Within r2SCAN+rVV10, the (100) face of gadolinium(III) nitride (GdN) (space group Fm-3m) is found to have an ionization energy of 2.98 eV.